strontium lead titanium oxide SrPbTi$_{2}$O$_{6}$ in P4/mmm, under biaxial strain of +2.25% in the (001) plane by GGA-PBEsol -> cell parameter a 3.992 Å, c lattice constant 7.702 Å, ρ 6.582 g/cm³, average distance from each atom to its closest neighbor 2.122 Å, minimum first-shell coordination distance d$_{min}$ of Pb 2.799 Å, d$_{max}$ from Pb to its first coordination shell 2.823 Å
Ti-Ru-Al compound TiRu$_{3}$Al$_{6}$ in Amm2, under 5 GPa by MS2 -> near-Fermi-level density of states (DOS, window half-width ≈ 0.2 eV) 0.358 states/eV per atom
silver lithium chloride AgLiCl$_{2}$ in R$\bar{3}$m, -0.5% [0001] uniaxial strain by GGA-PBEsol (remark: without LO-TO splitting) -> ω$_{max}$(Γ) 278 cm^-1
Ca2ZnN2 in I4/mmm by GGA-PBEsol -> B$_{0}$ 88 GPa
Li$_{2}$BiSbS$_{4}$ in Pmma, under 1 GPa by GGA-PBE -> V/N 21 Å3/atom
KLaZr2O6 in Fm-3m by r²SCAN -> G$_{H}$ 93.44 GPa, polycrystalline Young's modulus (Hill) 237.3 GPa, C$_{11}$ 348.1 GPa, C$_{12}$ 83.99 GPa, C$_{44}$ 73.91 GPa
LiNbSO in Pm by GGA-PBE -> calculated electronic band gap 0.0 eV
hafnium zirconium niobium nitride Hf$_{3}$ZrNb$_{2}$N$_{6}$ in P3m1, under biaxial strain of +2.4% in the (0001) plane by LDA -> near-Fermi-level density of states (DOS, window half-width ≈ 0.4 eV) 0.394 states/eV per atom